LDA predicts that a (110)-oriented intermetallic AgCuIn₂Bi₂ surface (space group F222, no. 22) (slab thickness = 4.8 Å) has a computed band gap of 0.0 eV.